## CuGaTiTe₃ (space group No. 11)
r2SCAN+rVV10 results
Ga quadrupolar coupling magnitude: 14.6 MHz
highest Ga NQR frequency: 7.94 MHz
electric field gradient V_zz at Ti: -1.91 ×10²¹ V/m²
electric field gradient asymmetry η at the titanium nucleus: 0.22
Ti quadrupolar coupling magnitude: 11.4 MHz
highest Ti NQR frequency: 2.43 MHz

## NaMnPaS₄ (space group No. 74)
r²SCAN results
Mn quadrupolar coupling magnitude: 19.9 MHz
highest Mn NQR frequency: 5.36 MHz

## C₁₆H₂₄CoN₂O₁₄S₂ (space group No. 2)
r2SCAN+rVV10 results
Co quadrupolar coupling magnitude: 103 MHz
highest Co NQR frequency: 20.6 MHz
electric field gradient V_zz at S: -21.5 ×10²¹ V/m²
electric field gradient asymmetry η at the sulfur nucleus: 0.84
S quadrupolar coupling magnitude: 36.0 MHz
highest S NQR frequency: 20.0 MHz

## Sc₃RhIn₃Ge₂ (space group No. 189)
r²SCAN results
Ge quadrupolar coupling magnitude: 33.9 MHz
highest Ge NQR frequency: 5.64 MHz

## Ta₂NiTe₅ (space group No. 63)
r2SCAN+rVV10 results
Ta quadrupolar coupling magnitude: 778 MHz
highest Ta NQR frequency: 167 MHz

## HfMoIr₆ (space group No. 123)
r²SCAN results
Mo quadrupolar coupling magnitude: 0.558 MHz
highest Mo NQR frequency: 0.167 MHz

## Ti3Pd3GeSi2 (space group P-62m)
r²SCAN results
Pd quadrupolar coupling magnitude: 51.3 MHz
highest Pd NQR frequency: 14.5 MHz
electric field gradient V_zz at Ge: -0.95 ×10²¹ V/m²
electric field gradient asymmetry η at the germanium nucleus: 0.00
Ge quadrupolar coupling magnitude: 4.49 MHz
highest Ge NQR frequency: 0.748 MHz

## Cs₂CuAl₃F₁₂ (space group No. 166)
r²SCAN results
Cu quadrupolar coupling magnitude: 3.04 MHz
highest Cu NQR frequency: 1.52 MHz
electric field gradient V_zz at Al: -2.60 ×10²¹ V/m²
electric field gradient asymmetry η at the aluminum nucleus: 0.04
Al quadrupolar coupling magnitude: 9.22 MHz
highest Al NQR frequency: 2.77 MHz